Computed values

When the reaction Co(iPr-amd)2* → Co(iPr-amd)* + iPr-amd* on Co/Si-terminated CoSi2(110) (iPr-amd: N,N'-diisopropylacetamidinate) is calculated with optB88-vdW//rev-vdW-DF2 (remark: this method puts whole depositions too far uphill), the ΔE$_{r}$ (each adsorbed species calculated separately) is -2.94 eV.